First-principles data

SiH₂Cl₂* → SiH₂Cl* + Cl* on the Si/Ti-terminated C54-TiSi₂(131) surface (lattice parameters a < b < c) / rev-vdW-DF2 (remark: it probably has a faster way to split) / d(Si–Cl) at the transition state for the bond being cleaved: 3.73 Å / modulus of the imaginary harmonic frequency of the transition structure on a rigid slab: 59 1/cm / net charge on the adsorbate at the saddle point (Bader partitioning): -0.93 e / ZPE correction to E_a,fwd: 0.00 eV
the reaction SiCl* → Cl* + Si* on Si-terminated MnP-type RhSi(011) (axes b < a < c) / rev-vdW-DF2 / d(Si–Cl) at the transition state for the bond being cleaved: 2.31 Å / modulus of the imaginary harmonic frequency of the transition structure on a rigid slab: 84 1/cm / net charge on the adsorbate at the saddle point (Bader partitioning): 0.14 e / ZPE correction to E_a,fwd: -0.01 eV
surface reaction SiCl(ads) + H(ads) → HCl(ads) + Si(ads) on Si-terminated PtSi(011) (lattice parameters b < a < c) / rev-vdW-DF2 / d(Si–Cl) at the transition state for the bond being cleaved: 2.55 Å / Cl-H separation at the saddle point for the nascent bond: 1.50 Å / modulus of the imaginary harmonic frequency of the transition structure on a rigid slab: 369 1/cm / net charge on the adsorbate at the saddle point (Bader partitioning): 0.29 e / ZPE correction to E_a,fwd: -0.13 eV
the reaction SiCl3CH3* → SiCl2CH3* + Cl* on Ru(0001) / rev-vdW-DF2 / d(Si–Cl) at the transition state for the bond being cleaved: 2.16 Å / modulus of the imaginary harmonic frequency of the transition structure on a rigid slab: 102 1/cm / net charge on the adsorbate at the saddle point (Bader partitioning): -0.09 e / ZPE correction to E_a,fwd: -0.02 eV
dissociation of adsorbed SiCl₂I into adsorbed SiClI and Cl on the Co/Si-terminated CoSi(100) surface / rev-vdW-DF2 / d(Si–Cl) at the transition state for the bond being cleaved: 2.79 Å / modulus of the imaginary harmonic frequency of the transition structure on a rigid slab: 95 1/cm / net charge on the adsorbate at the saddle point (Bader partitioning): -0.39 e / ZPE correction to E_a,fwd: -0.02 eV
SiCl₃OH* → SiCl₂OH* + Cl* step on ruthenium/silicon-terminated CsCl-type RuSi(110) / rev-vdW-DF2 / d(Si–Cl) at the transition state for the bond being cleaved: 2.15 Å / modulus of the imaginary harmonic frequency of the transition structure on a rigid slab: 93 1/cm / net charge on the adsorbate at the saddle point (Bader partitioning): -0.18 e / ZPE correction to E_a,fwd: 0.01 eV
SiCl(CH₃)₂(a) → Si(CH₃)₂(a) + Cl(a) on the Cu(111) facet / rev-vdW-DF2 / d(Si–Cl) at the transition state for the bond being cleaved: 2.94 Å / modulus of the imaginary harmonic frequency of the transition structure on a rigid slab: 56 1/cm / net charge on the adsorbate at the saddle point (Bader partitioning): -0.19 e / ZPE correction to E_a,fwd: -0.04 eV
SiClCH₃(a) → SiCH₃(a) + Cl(a) on the Co(0001) facet / rev-vdW-DF2 / d(Si–Cl) at the transition state for the bond being cleaved: 2.45 Å / modulus of the imaginary harmonic frequency of the transition structure on a rigid slab: 74 1/cm / net charge on the adsorbate at the saddle point (Bader partitioning): 0.07 e / ZPE correction to E_a,fwd: -0.01 eV
the reaction SiCl2* → SiCl* + Cl* on Ni(111) / rev-vdW-DF2 / d(Si–Cl) at the transition state for the bond being cleaved: 2.54 Å / modulus of the imaginary harmonic frequency of the transition structure on a rigid slab: 90 1/cm / net charge on the adsorbate at the saddle point (Bader partitioning): 0.10 e / ZPE correction to E_a,fwd: -0.01 eV
splitting of surface-bound SiH₃Cl into adsorbed SiH₃ and one chlorine adatom on the silicon-terminated (112) face of tetragonal MoSi₂ precovered with 12.1 oxygen atoms per square nanometer, 1.24 nm² cell / rev-vdW-DF2 (remark: the layer has a lower arrangement that the search missed; the surface itself rearranges; may include a further rebuilding of the surface) / d(Si–Cl) at the transition state for the bond being cleaved: 2.52 Å / modulus of the imaginary harmonic frequency of the transition structure on a rigid slab: 234 1/cm / net charge on the adsorbate at the saddle point (Bader partitioning): -0.24 e / ZPE correction to E_a,fwd: -0.04 eV
cleavage of chlorine from surface-bound SiCl₃OH, with SiCl₂OH and Cl both staying adsorbed, on Mo₃Si(110) terminated by silicon / rev-vdW-DF2 (remark: DFT didn't follow the whole path) / d(Si–Cl) at the transition state for the bond being cleaved: 2.12 Å / modulus of the imaginary harmonic frequency of the transition structure on a rigid slab: 73 1/cm / net charge on the adsorbate at the saddle point (Bader partitioning): -0.19 e / ZPE correction to E_a,fwd: 0.00 eV
the reaction SiH2Cl* → SiH2* + Cl* on Ni/Si-terminated NiSi(111) / rev-vdW-DF2 / d(Si–Cl) at the transition state for the bond being cleaved: 2.72 Å / modulus of the imaginary harmonic frequency of the transition structure on a rigid slab: 141 1/cm / net charge on the adsorbate at the saddle point (Bader partitioning): -0.25 e / ZPE correction to E_a,fwd: -0.03 eV
SiClOCH(CH₂N(CH₃)₂)(CH₃)* → SiOCH(CH₂N(CH₃)₂)(CH₃)* + Cl* on the Si-terminated NiSi₂(111) surface / rev-vdW-DF2 / d(Si–Cl) at the transition state for the bond being cleaved: 2.43 Å / modulus of the imaginary harmonic frequency of the transition structure on a rigid slab: 95 1/cm / net charge on the adsorbate at the saddle point (Bader partitioning): -0.35 e / ZPE correction to E_a,fwd: -0.01 eV
elementary step SiClCH₃* + * → SiCH₃* + Cl* on tetragonal WSi₂(112) with Si termination / rev-vdW-DF2 / d(Si–Cl) at the transition state for the bond being cleaved: 2.28 Å / modulus of the imaginary harmonic frequency of the transition structure on a rigid slab: 66 1/cm / net charge on the adsorbate at the saddle point (Bader partitioning): -0.16 e / ZPE correction to E_a,fwd: -0.01 eV
SiCl₂(a) → SiCl(a) + Cl(a) on the Ir(111) facet / rev-vdW-DF2 / d(Si–Cl) at the transition state for the bond being cleaved: 2.63 Å / modulus of the imaginary harmonic frequency of the transition structure on a rigid slab: 128 1/cm / net charge on the adsorbate at the saddle point (Bader partitioning): 0.65 e / ZPE correction to E_a,fwd: -0.02 eV
the reaction SiHCl3* → SiHCl2* + Cl* on Si-terminated CoSi2(111) / rev-vdW-DF2 / d(Si–Cl) at the transition state for the bond being cleaved: 2.24 Å / modulus of the imaginary harmonic frequency of the transition structure on a rigid slab: 156 1/cm / net charge on the adsorbate at the saddle point (Bader partitioning): -0.20 e / ZPE correction to E_a,fwd: -0.02 eV